Calculated properties

crystal	system	theory	E_vac − E_VBM [eV]
MgO	(110) film, ~7 Å thick, outermost Mg replaced by Zn	DFT-LDA	5.7